CsBiS2 (cesium bismuth sulfide) (R3m) was studied in DFT (PBEsol), where its C13 equals 26.02 GPa, its C33 equals 76.42 GPa, its C44 equals 21.30 GPa, its VRH Poisson's ratio equals 0.280, its longitudinal sound velocity vl (polycrystalline) equals 3.462 km/s and its transverse acoustic velocity vT in polycrystalline form equals 1.915 km/s.
Within r2SCAN meta-GGA, BaCa3S4 (P4/mmm) (remark: doubtful) is found to have a hole conductivity effective mass (directional harmonic mean) of 0.536 m0.
Measurements on unstrained AlSb (sphalerite, F-43m) find a band gap of 1.6 eV (298 K). aluminium antimonide (+2% (111) biaxial strain, out-of-plane dimension fixed) was studied in DFT (PBEsol), where its calculated band gap equals 0.91 eV.
Within TM, Cs2SbOCl5 (I4mm) is found to have a formation energy of -1.52 eV/atom.